compound  symmetry  functional  result
Ta5As4  I4/m, tetragonal  r2SCAN  incompressibility 138 GPa
CuFeCl4  P-42c  r2SCAN+U  volume 24.9 Å^3/atom